First-principles data

W3RuCN3 [P3m1] | DFT (PBEsol) | calculated band-gap energy: 0.00 eV